First-principles data

Calculations on the (Lu_Hf + Ta_Hf) complex in baddeleyite-type HfO2 (ground-state configuration in each charge state) with HSEsol (remark: not checked against measurements) yield a charge-state +1 relaxation volume, Fermi level pinned to the valence band edge of 0.2 Å3 and a relaxation volume in charge state +1 with the Fermi level at the conduction band minimum of 2.1 Å3.